Calculated properties

According to r²SCAN+D4, trigonal As2Se (space group P-3m1) has a shear modulus of 24 GPa and a Young's modulus of 59 GPa. According to r²SCAN+rVV10, PtSnTe (space group Pca21) has a volume of 23 Å³/atom. At the DD-r²SCANH with spin-orbit coupling level, scheelite-type NaTcO4 shows a calculated band gap of 5.6 eV. According to r2SCAN, orthorhombic Zr3MoN6 (space group Cmc2_1) has a net magnetic moment of 0.0 μB/atom. At the r2SCAN level, Ca7TiN6 (space group Ibam) shows a bulk modulus of 91 GPa. According to r2SCAN, tetragonal Sm5Ga2Bi (space group I4/mcm) (remark: 4f moments left out) has a largest atomic moment of 0.06 μB, a magnetisation of 0.04 T and a size of the spin polarisation at Fermi level of 19 %. According to r²SCAN, against HSE06's band edges, Zn at an interstitial site in α-Al4SiC4 has a defect's deepest level, from the nearer band edge of 0.78 eV. According to r2SCAN, the (100) surface of Zr4Ir2N (space group Fd-3m) has a surface energy of 2.2 J/m2.